Calculated properties

compound & space group & system & theory & result \\
\hline
CaAuSn & F-43m & - & r²SCAN & calculated Eg^SOC 0.00 eV \\
Ga₈As₇P & F-43m & phosphorus interstitial, growth conditions giving the lowest defect formation energy & r2SCAN with HSE06 band edges & formation energy with the Fermi level at midgap 3.29 eV \\